As measured, SrO (Fm-3m) has an electronic permittivity of 3.3 (square of refractive index). We ran r2SCAN on rock-salt SrO (Fm-3m) and found that its temperature derivative of the energy gap at room temperature is -0.38 meV/K, its zero-point renormalization of the band gap is -352 meV, its total bandgap shift (zero-point + thermal) at room temperature is -397 meV, its change in band gap from 0 to 300 K is -45 meV and its average high-frequency dielectric constant ε∞ is 3.50. We ran r2SCAN with spin–orbit coupling on CB electrons in Ba2PtO3 (Immm) (remark: The undoped crystal's own electrons and holes change the coefficient by 10 μV/K or more up to 10¹⁹ per cm³ at 600 K and up to 10²⁰ at 900 K, and the second set's often at heavier doping and lower temperature too. Those values hang on the gap, and on giving electrons and holes the same relaxation time. r2SCAN usually makes a gap too narrow. HSE06 gives these bands a gap of 1.71 eV) and found that its Seebeck coefficient at 900 K and a carrier concentration of 1e+18 cm⁻³ is -231 μV/K, its Seebeck coefficient at 900 K and a carrier concentration of 1e+19 cm⁻³ is -249 μV/K, its Seebeck coefficient at 900 K and a carrier concentration of 1e+20 cm⁻³ is -277 μV/K and its Seebeck coefficient at 900 K and a carrier concentration of 1e+21 cm⁻³ is -115 μV/K. We ran r2SCAN+rVV10 on RhSbSe4 (C2/m) (T/K = 300) and found that its phonon thermal conductivity (κph) is 16 W/(m K), its isotope-pure lattice thermal conductivity (LTC) is 16 W/(m K), its phonon thermal conductivity κph in grains of size 100 nm is 8.2 W/(m K), its lattice thermal diffusivity αL is 9.5 mm²/s, its ρc_v is 1.66 MJ/(m³ K) and its Cv-weighted anharmonic phonon linewidth as % of frequency is 0.50. We ran r2SCAN+U on VO2 (Pbca) (at 600 K) (remark: These force constants put the top of the spectrum at 813 cm⁻¹, where frozen waves give 856, so the fit is doubtful) and found that its κ_lat (a axis) is 6.3 W/(m K), its lattice thermal conductivity κl in the b direction is 5.8 W/(m K) and its phonon thermal conductivity parallel to c is 6.7 W/(m K). We ran r2SCAN on Pb2MoO5 (C2/m) and found that its total (electronic + ionic) dielectric constant is 20.1. We ran r2SCAN on zircon-type NbBO4 and found that its conduction-band Fröhlich electron–phonon coupling constant is 3.54, its Fröhlich α (holes) is 2.08, its h⁺ polaron binding energy is 210 meV, its polaron-renormalised hole mass is 3.0 m_e and its average LO phonon energy is 98 meV. When Rb2HgS2 (Pbcm) is calculated with r2SCAN+rVV10, the dNN(Hg–S) is 2.32 Å and the dNN(Rb–S) is 3.22 Å. When p-type conduction in AuTeI (P21/c) is calculated with HSE06 with spin–orbit coupling, the maximum S²σ/τ at room temperature is 7.1 ×10¹⁰ W/(m K² s), the maximum S²σ/τ at 600 K is 15 ×10¹⁰ W/(m K² s) and the maximum S²σ/τ at 900 K is 23 ×10¹⁰ W/(m K² s). When Mn3O2F4 (P42/mnm) is calculated with r2SCAN+U (remark: without LO-TO splitting), the ω_max(Γ) is 678 cm-1. When HoB12 (Fm-3m) is calculated with r2SCAN, the TCR at room temperature is 0.48 % per K, the volume resistivity at 77 K is 0.81 μΩ·cm, the electrical resistivity ρ at room temperature of a 8 nm wire oriented along the most favourable of the three axes is 22 μΩ·cm, the current-weighted MFP at room temperature is 21 nm, the Drude relaxation time at room temperature is 18 fs and the Wiedemann–Franz electronic thermal conductivity at room temperature is 79 W/(m K). We ran r2SCAN on ErPS (Pnma) and found that its total (electronic + ionic) dielectric constant is 19.3. When CuRuTeO6 (C2/c) (T/K = 600) is calculated with r2SCAN, the cubic force at classical thermal amplitudes (% of harmonic) is 21, the percentage contribution of four-phonon processes to the scattering of heat-carrying phonons is 19 and the percentage contribution of tunneling to thermal conductivity is 19. When Ba3CuPtO6 (C2/c) (T/K = 300) is calculated with r2SCAN, the lattice thermal conductivity along the a axis within a single 100 nm grain is 3.7 W/(m K), the intragrain lattice thermal conductivity along b for a grain size of 100 nm is 2.3 W/(m K) and the intragrain lattice thermal conductivity along c for a grain size of 100 nm is 3.7 W/(m K). We ran r2SCAN+rVV10 on AuInSe2 (I-42m) (at 300 K) and found that its median speed of the phonons responsible for heat conduction along the easiest heat-flow direction is 1.3 km s⁻¹ and its median phonon lifetime (heat-carrying modes, κ_max direction) is 13 ps. We ran r2SCAN+rVV10 on Mg2P2Se6 (R-3) and found that its vibrational free energy at 50 K is 38 meV atom⁻¹, its vibrational free energy at 100 K is 34 meV atom⁻¹, its vibrational free energy at 200 K is 15 meV atom⁻¹, its vibrational free energy at 298 K is -13 meV atom⁻¹, its vibrational free energy at 600 K is -141 meV atom⁻¹ and its vibrational free energy at 1000 K is -369 meV atom⁻¹. When 24R-SiC (T/K = 300) is calculated with r2SCAN, the upper cut-off frequency enclosing 50% of the integrated spectral thermal conductivity κ(ω) is 171 cm-1 and the upper cut-off frequency enclosing 90% of the integrated spectral thermal conductivity κ(ω) is 361 cm-1. We ran r2SCAN on open-framework Si (Si24) (T/K = 600) and found that its upper cut-off frequency enclosing 50% of the integrated spectral thermal conductivity κ(ω) is 85 cm-1 and its upper cut-off frequency enclosing 90% of the integrated spectral thermal conductivity κ(ω) is 213 cm-1. When Na2PtH4 (I4/mmm) is calculated with r2SCAN, the E_coh (SOC) is 2.82 eV/atom. When CaSiP2 (P41212) (T/K = 600) is calculated with r2SCAN, the upper cut-off frequency enclosing 50% of the integrated spectral thermal conductivity κ(ω) is 57 cm-1 and the upper cut-off frequency enclosing 90% of the integrated spectral thermal conductivity κ(ω) is 188 cm-1. We ran r2SCAN with spin–orbit coupling on p-type conduction in Ba3Mg2Cu2Sb4 (P-3m1) (remark: The undoped crystal's own electrons and holes change the coefficient by 10 μV/K or more up to 10¹⁹ per cm³ at 600 K and up to 10¹⁹ at 900 K, and the second set's often at heavier doping and lower temperature too. Those values hang on the gap, and on giving electrons and holes the same relaxation time. r2SCAN usually makes a gap too narrow. HSE06 gives these bands a gap of 0.56 eV) and found that its maximum S²σ/τ at room temperature is 2.4 ×10¹⁰ W/(m K² s), its maximum S²σ/τ at 600 K is 7.1 ×10¹⁰ W/(m K² s) and its maximum S²σ/τ at 900 K is 14 ×10¹⁰ W/(m K² s). We ran r2SCAN+rVV10 on CrSb2S6 (C2/m) (T/K = 300) and found that its upper cut-off frequency enclosing 50% of the integrated spectral thermal conductivity κ(ω) is 47 cm-1 and its upper cut-off frequency enclosing 90% of the integrated spectral thermal conductivity κ(ω) is 119 cm-1. When crednerite CuMnO2 (T/K = 300) is calculated with r2SCAN+U, the lattice thermal conductivity along the a axis within a single 100 nm grain is 5.6 W/(m K), the intragrain lattice thermal conductivity along b for a grain size of 100 nm is 15 W/(m K) and the intragrain lattice thermal conductivity along c for a grain size of 100 nm is 15 W/(m K). We ran r2SCAN on AgSbO3 (C2/m) (T/K = 600) and found that its upper cut-off frequency enclosing 50% of the integrated spectral thermal conductivity κ(ω) is 66 cm-1 and its upper cut-off frequency enclosing 90% of the integrated spectral thermal conductivity κ(ω) is 365 cm-1. When SiSeS (Ima2) (T/K = 600) is calculated with r2SCAN+rVV10, the upper cut-off frequency enclosing 50% of the integrated spectral thermal conductivity κ(ω) is 59 cm-1 and the upper cut-off frequency enclosing 90% of the integrated spectral thermal conductivity κ(ω) is 246 cm-1. When Ca4SnS5 (I4) (T/K = 300) is calculated with r2SCAN, the phonon thermal conductivity (κph) is 4.5 W/(m K), the isotope-pure lattice thermal conductivity (LTC) is 4.5 W/(m K), the phonon thermal conductivity κph in grains of size 100 nm is 3.3 W/(m K), the lattice thermal diffusivity αL is 2.7 mm²/s, the ρc_v is 1.64 MJ/(m³ K) and the Cv-weighted anharmonic phonon linewidth as % of frequency is 1.9. When LaBiS3 (P21/m) is calculated with r2SCAN with spin–orbit coupling (remark: The undoped crystal's own electrons and holes change the coefficient by 10 μV/K or more up to 10¹⁸ per cm³ at 900 K, and the second set's often at heavier doping and lower temperature too. Those values hang on the gap, and on giving electrons and holes the same relaxation time. r2SCAN usually makes a gap too narrow. HSE06 gives these bands a gap of 1.32 eV), the undoped electrical conductivity over relaxation time at 600 K is 0.00040 ×10¹⁸ per Ω m s and the undoped electrical conductivity over relaxation time at 900 K is 0.017 ×10¹⁸ per Ω m s. When Ca2(O2)F2 (C2/m) is calculated with r2SCAN, the cell volume per atom is 13.1 Å³/atom. We ran r2SCAN on CoCrS3 (P21/m) (T/K = 600) and found that its upper cut-off frequency enclosing 50% of the integrated spectral thermal conductivity κ(ω) is 76 cm-1 and its upper cut-off frequency enclosing 90% of the integrated spectral thermal conductivity κ(ω) is 184 cm-1. We ran r2SCAN+U on NiIr2F9 (P321) (T/K = 300) and found that its upper cut-off frequency enclosing 50% of the integrated spectral thermal conductivity κ(ω) is 43 cm-1 and its upper cut-off frequency enclosing 90% of the integrated spectral thermal conductivity κ(ω) is 107 cm-1. When α-GaPO4 (P3121) is calculated with r2SCAN, the averaged Ga self-IFC is 395 N/m, the averaged P self-IFC is 1039 N/m and the averaged O self-IFC is 386 N/m. We ran r2SCAN+U on MgMn(CO3)2 (R-3) (T/K = 600) and found that its frequency ω at which the normalized cumulative κL of 100 nm grains reaches 50% is 119 cm-1 and its frequency ω at which the normalized cumulative κL of 100 nm grains reaches 90% is 271 cm-1. When TaIrGa (P-62m) is calculated with PBEsol with spin–orbit coupling, the highest phonon energy ħω_max is 30 meV.